atomic H adsorbed on bare anatase TiO2(101), coverage 0.86 per nm²; rev-vdW-DF2//r²SCAN+rVV10 (remark: not checked against measurements; a self-trapped state could be lower; the gap nearly closes, so it's sensitive to the cell and method); E<sub>ads</sub> (negative for stable adsorption) -2.45 eV; E<sub>ad</sub> referenced to 0.5 H<sub>2</sub> -0.02 eV
the gas-phase dissociative ionization e⁻ + GaMe(CF3) → Ga(CF3)⁺ + CH3 + 2 e⁻; r²SCAN-D4//ωB97X-D3(BJ) (remark: not checked against measurements); thermochemical onset at 0 K 9.73 eV
cubic Al (space group Fm-3m), magnesium on an aluminum site at a coherent twin boundary (CTB) on (111); r²SCAN (VASP); relaxation volume at a bulk-like site far from the fault plane 5.3 Å³
the gas-phase reaction WF4(OH)2 → WF4(OH) + OH; a collision-limit estimate on CCSD(T)//PBE0-D3(BJ) (remark: not checked against measurements); common logarithm of an upper bound on the high-pressure-limit rate constant in s⁻¹ at 200 °C -22.9; common logarithm of an upper bound on the high-pressure-limit rate constant in s⁻¹ at 300 °C -15.8; common logarithm of an upper bound on the high-pressure-limit rate constant in s⁻¹ at 400 °C -10.8
wurtzite CdSe (space group P6<sub>3</sub>mc), Ag<sub>Cd</sub>; r²SCAN+rVV10 with HSE06 band edges + a polaron self-interaction correction (remark: spin-orbit coupling matters here, and is left out; less sure for a partly filled d or f shell; may be too deep; this method missed its lab check); E(-1/0) - E<sub>VBM</sub> 0.65 eV; E<sub>CBM</sub> - E(-1/0) 0.94 eV
amorphous InGaZnO<sub>4</sub> surface with 6.9 OH nm⁻², etch step *Ga + *OH + HF(g) + HF(g) → *Ga-F + HF(g) + H2O(g) (HF turning OH into H2O, with a second HF as the proton's relay, with its F going to Ga), 1.16 nm² slab cell; RPBE//r²SCAN+rVV10 (remark: not checked against measurements; one patch of a glass that a learned potential made; the surface is metastable, as it has a lower form); reaction energy at infinite separation of both reactants and products -0.53 eV; most favorable ΔE<sub>r</sub> among the sites examined, with reactants and products both at infinite separation -0.43 eV
cubic CoSi (space group P2<sub>1</sub>3), 0.2 at% Si above stoichiometry; PBEsol + dilute-defect thermodynamics (remark: the same calculation in r2SCAN missed its lab check on diffusion in compounds); E<sub>a</sub>,eff(V_Co, 300 °C), formation plus migration 3.36 eV; E<sub>a</sub>,eff(V_Si, 300 °C), formation plus migration 4.29 eV; apparent diffusion activation energy at 300 °C, Co antisite–vacancy complex mechanism, formation plus migration 8.32 eV; apparent diffusion activation energy at 300 °C, Si antisite–vacancy complex mechanism, formation plus migration 4.54 eV; effective activation energy for diffusion via the Co interstitial at 300 °C (formation + migration) 7.17 eV; effective activation energy for diffusion via the Si interstitial at 300 °C (formation + migration) 5.83 eV
orthorhombic HfO<sub>2</sub> (space group Pca2<sub>1</sub>), N<sub>O</sub>, charge 0, spin 1/2, on the O site with 3 Hf at a mean 2.10 Å, about C1 symmetry, nucleus: Hf with 6 O at 2.04 to 2.23 Å and 1 N at 2.18 Å, 2.18 Å from the atom with the most spin; r²SCAN on HSE06 geometries (remark: the electron may be partly the host's own; the isotropic part lacks core polarization); Hf-177 isotropic HFCC -19.6 MHz; ¹⁷⁷Hf anisotropic hyperfine parameter b (A∥ = a + 2b) -0.71 MHz
amorphous oxide with a metal composition of In:Ga:Zn = 2:2:1, Ga atom (bonded to 4 O; to 5 O without the defect; 2.52 Å from the defect) at interstitial H (charge +1; as a hydroxyl; nearest metals Ga at 2.5 Å, In at 2.7 Å, Ga at 2.8 Å, Zn at 2.8 Å and In at 2.9 Å); HSE06 on r²SCAN geometries (remark: such values missed their lab check; a learned potential made the glass); ⁷¹Ga quadrupole coupling constant (C_Q) 16.6 MHz
hexagonal Ru (space group P6<sub>3</sub>/mmc), phosphorus on a ruthenium site at a coherent twin boundary (CTB) on (10-12); RPBE on r²SCAN geometries (remark: not checked against measurements; the reference site may not be converged); segregation energy at the smaller site in the fault plane (negative = bound) -1.446 eV
hexagonal Al<sub>3</sub>Zr<sub>4</sub> (space group P6/mmm), stoichiometric compound; PBEsol + transition-state theory with r²SCAN vibrations (remark: the same calculation in r2SCAN missed its lab check on diffusion in compounds; leaves out a mechanism that could be faster; a lower path may exist); Arrhenius activation energy of the basal-plane mass-transport diffusion coefficient of complete formula units (not a tracer coefficient) at 300 °C 4.56 eV; common logarithm of the basal-plane net-transport diffusivity (not the tracer value) of whole formula units in cm²/s at 100 °C -61.6; common logarithm of the basal-plane net-transport diffusivity (not the tracer value) of whole formula units in cm²/s at 300 °C -40.2; common logarithm of the basal-plane net-transport diffusivity (not the tracer value) of whole formula units in cm²/s at 400 °C -34.2
wurtzite GaN (space group P63mc), Li on Ga's site, in its lowest form at each charge; HSE (remark: not checked against measurements); defect relaxation volume in charge state -1 at E<sub>F</sub> = E<sub>VBM</sub> 2.5 Å³; Ω<sub>rel</sub> for q = -1 with E<sub>F</sub> at the conduction-band minimum -3.6 Å³; rate of change of the formation energy with equibiaxial tensile strain in (001), charge -1, Fermi level at the top of the valence band -61 meV/%; strain derivative of the defect formation energy under uniaxial tension along [100], charge state -1, Fermi level at the VBM -21 meV/%
amorphous In-Zn oxide (In:Zn = 1:5), Zn atom (bonded to 5 O; 2.77 Å from the defect) at interstitial H (charge -1; as H on metal; nearest metals Zn at 1.7 Å, Zn at 1.9 Å, In at 2.5 Å, Zn at 2.6 Å and Zn at 2.7 Å); r²SCAN (remark: such values missed their lab check; a learned potential made the glass; usually not the lowest form at this charge); ⁶⁷Zn NQCC (C_Q) 9.9 MHz; asymmetry parameter η of the electric field gradient tensor 0.60
Ca-doped tetragonal (P42/nmc) ZrO<sub>2</sub> with Ca on 3.12% of cation sites and compensating vacancies on 1.56% of O sites, +2% biaxial strain relative to the polar phase's (111) plane, lowest-energy orientation for this phase, one Zr<sub>31</sub>CaO<sub>63</sub> SQS cell; HSE06 on r²SCAN+rVV10 geometries (remark: not checked against measurements; the tetragonal cell is distorted, and is tetragonal only on average); top of the occupied states relative to that of the polar orthorhombic Pca2_1 film, anion-aligned -0.08 eV; conduction band minimum relative to that of the polar Pca21 film (aligned at the anions) 0.35 eV
tetragonal Ni<sub>2</sub>LuSi<sub>2</sub> (space group I4/mmm), at the r2SCAN equilibrium geometry; LAK + Boltzmann transport with a constant mean free path (remark: the same calculation in r2SCAN missed its lab check); ordinary Hall coefficient R<sub>0</sub> at 295 K in a weak field parallel to a (negative for electron-like carriers) 0.370 ×10⁻¹⁰ m³/C; ordinary part of the weak-field Hall coefficient at 295 K for H//c (R<sub>H</sub> < 0 if electron-like) -0.810 ×10⁻¹⁰ m³/C; orientationally averaged weak-field ordinary Hall coefficient at 295 K -0.023 ×10⁻¹⁰ m³/C
a free-standing (001) film of 4 cation layers cut from polar orthorhombic (Pca21) ZrO2, polar axis c, bare, faces named by its polarization as cut; PBEsol on r²SCAN+rVV10 geometries (remark: not checked against measurements); ΔE<sub>bulk</sub> of the parent phase relative to the m-phase (P21/c) 52.3 meV per cation
β-Si<sub>3</sub>N<sub>4</sub>(0001) surface with 6.0 Cl atoms and 6.0 NH groups per nm², etch step (*N)2(*NH)SiCl + H2O(g) → (*N)2(*NH)Si(OH) + HCl(g) (H2O replacing Cl), A<sub>cell</sub> = 1.50 nm²; r²SCAN+rVV10; μ<sub>⊥</sub>(TS) − μ<sub>⊥</sub>(initial surface) per cell, positive toward the vacuum 0.05 e Å; Δμ<sub>⊥</sub> per cell (outward positive, post-step minus pre-step surface, any gas product gone) 0.03 e Å
cubic Mo<sub>3</sub>Si (space group Pm-3n), free-standing (110) nanofilm (thickness 0.43 nm), 5 atomic planes thick, silicon outermost on each side; PBEsol on rescaled r²SCAN geometries (remark: this method missed its lab check on elements' work functions); work function Φ 4.60 eV
gas-phase reaction Ta(NEt)Br3 → Ta(NEt)Br2 + Br; CCSD(T)//PBE0-D3(BJ); bond dissociation enthalpy at 298 K 407.8 kJ mol⁻¹
zinc-blende GaAs (space group F-43m), Na<sub>Ga</sub>, net charge -2 e; r²SCAN; Na off-site displacement Δr 0.00 Å
tetragonal (P42/nmc) Hf0.5Zr0.5O2 with Y on 6.25% of the cation sites and compensating vacancies on 1.56% of the O sites, clamped to the polar phase's (001) plane at +1% biaxial strain, in its own lowest orientation, one quasi-random Hf15Zr15Y2O63 cell; DFT-LDA (remark: not checked against measurements; the tetragonal cell is distorted, and is tetragonal only on average); tr(ε<sub>∞</sub>)/3 5.23
amorphous oxide with a metal composition of In:Ga:Zn = 2:1:2, O atom (bonded to 1 In, 1 Ga and 2 Zn; 3.93 Å from the defect) at interstitial H (charge -1; as a hydroxyl; nearest metals Zn at 2.4 Å, In at 2.5 Å, Zn at 2.7 Å, Zn at 2.7 Å and In at 2.9 Å); r²SCAN (remark: such values missed their lab check; a learned potential made the glass; metals trap two of the electrons, and in HSE06 such forms are almost never as stable as charge +1; includes a lasting rearrangement of the glass); oxygen-17 quadrupolar coupling C_Q 1.23 MHz; asymmetry parameter η of the electric field gradient tensor 0.61
non-crystalline Si<sub>2</sub>N<sub>2</sub>O, reaction Si-N + HF → Si-F + H-N of one molecule with one Si-N bond, attack at Si bearing 1 O and 3 N, one 1.75 Å bond chosen as representative, leaving N attached to 3 Si with its other bonds 87° and 134° from it; r²SCAN+rVV10 (remark: not checked against measurements; a learned potential made the glass); pre-reactive complex energy relative to the separated reactants (free molecule and empty glass) -0.61 eV
gaseous InMe3(OMe2), name: (dimethyl ether)trimethylindium; ωB97X-D3(BJ); distance from the indium centre to a ligand carbon atom 2.161 Å; internuclear separation R(In–O) 2.407 Å; smallest C–In–C bond angle 119 °; max. bond angle C-In-C 120 °; smallest C–In–O bond angle 94 °; largest angle subtended at In by C and O 95 °
wurtzite AlN containing 33.3 at.% scandium relative to total cations, (0001) film under -1% biaxial strain, one quasirandom Al<sub>32</sub>Sc<sub>16</sub>N<sub>48</sub> supercell, lowest of the unconstrained polarization-reversal paths found, 48 f.u. reversed; GGA-PBEsol (remark: not checked against measurements); switching barrier E<sub>b</sub> 65.1 meV per formula unit
α-quartz SiO2 (space group P3221), C on O's site, charge -1, C1 symmetry, atom: the defect's C, with 2 Si as neighbours; HSE06 at r²SCAN's lattice; Einstein frequency along the stiffest axis (all other atoms fixed) 1049 1/cm
gas-phase dissociation CoMe(CO)2 → Co(CO)2 + CH3; CCSD(T)//ωB97X-D3(BJ) (remark: not checked against measurements); BDE(0 K) 1.75 eV
CH<sub>3</sub>C adlayer on the Si-terminated C54 TiSi<sub>2</sub>(111) surface, slab cell with a surface area of 1.36 nm²; optB88-vdW//rev-vdW-DF2 (remark: not checked against measurements); ΔE<sub>f</sub> per adsorbate at 0.7 nm^-2 vs. CH<sub>4</sub>(g) and H<sub>2</sub>(g), mean 1.88 eV; ΔE<sub>f</sub> per adsorbate at 2.9 nm^-2 vs. CH<sub>4</sub>(g) and H<sub>2</sub>(g), mean 1.83 eV; ΔE<sub>f</sub> per adsorbate at 4.4 nm^-2 vs. CH<sub>4</sub>(g) and H<sub>2</sub>(g), mean 1.80 eV; ΔE<sub>f</sub> per adsorbate at 8.8 nm^-2 vs. CH<sub>4</sub>(g) and H<sub>2</sub>(g), mean 2.08 eV
cubic CoSi<sub>2</sub> (space group Fm-3m), vacancy-mediated migration of Cu, on the Co sublattice, in a pair with one Co vacancy; optB86b-vdW on r²SCAN geometries (remark: the same calculation in r2SCAN missed its lab check; an upper bound); diffusion activation energy at constant vacancy concentration 2.54 eV
C11b MoSi<sub>2</sub>, Mn<sub>Mo</sub>; RPBE (remark: not checked against measurements); algebraically smallest eigenvalue of P<sub>ij</sub>, the elastic dipole tensor (positive if the crystal expands) -8.6 eV; middle principal value of the elastic dipole tensor P<sub>ij</sub> (positive = expands the crystal) -5.0 eV; maximum eigenvalue of the elastic dipole tensor P<sub>ij</sub> (positive = expansive) -5.0 eV
a-Al<sub>2</sub>O<sub>3</sub> with a surface OH coverage of 7.2 per nm², reaction O-H* + AlMe3 → O-AlMe2* + CH4 (AlMe3 = trimethylaluminium) at a full inhibitor layer of aniline (bound by aniline + OH* → C6H6N* + H2O; 4.5 per nm²), less one molecule per cell,, at a gas pressure of 10 Pa, in a 1.11 nm² simulation cell; transition-state theory on HSE06-D3(BJ)//r²SCAN+rVV10 (remark: not checked against measurements; one patch of a glass that a learned potential made; the slab has a lower form; with estimated vibrations); log10 of the net rate per site in s⁻¹ at 150 °C, for this reaction in the absence of competing ones -4.0; log10 of the net rate per site in s⁻¹ at 250 °C, for this reaction in the absence of competing ones -3.7; log10 of the net rate per site in s⁻¹ at 350 °C, for this reaction in the absence of competing ones -3.5
3C-SiC (space group F-43m) with 0.926% of the Si atoms replaced by Sn (4.5×10²⁰ cm⁻³), periodic dopants in charge state q = 0, undoped lattice parameters from r2SCAN, w/o SOC; r²SCAN (remark: not checked against measurements); VBM energy of the doped crystal relative to the pristine VBM, after alignment at the host cores 0.004 eV; Bloch character retained by the valence band edge 98 %; proportion of the VBM wavefunction residing on Sn 0.9 %; doping-induced conduction band edge shift (aligned at the host cores) 0.005 eV; CBM spectral weight 99 %; Sn-projected weight of the conduction-band edge 1.3 %